DFT results

rutile GeO₂ (P42/mnm) doped with Ta on 6.25% of the Ge sites (2.2×10²¹ cm⁻³), periodic array of neutral dopants, at the undoped r2SCAN lattice, no spin-orbit coupling | LAK on r²SCAN geometries (remark: not checked against measurements; one dopant per cell can't show mixed charge states) | number of free carriers per dopant in the host's bands: 0.00
heavily antimony-doped GaN (P63mc, 6.25% of the nitrogen replaced, 2.7×10²¹ dopant atoms/cm³), periodic array of neutral dopants, at the undoped r2SCAN lattice, no spin-orbit coupling | DFT (r2SCAN) (remark: not checked against measurements) | number of free carriers per dopant in the host's bands: 0.00
Si_Sn-doped Zn₂SnO₄ (P₄₁₂₂) at 25% site fraction, 3.1×10²¹ Si/cm³, periodic array of neutral dopants, at the undoped r2SCAN lattice, no spin-orbit coupling | HSE06 on r²SCAN geometries (remark: not checked against measurements) | number of free carriers per dopant in the host's bands: 0.00 | calculated band gap of the undoped host: 3.228 eV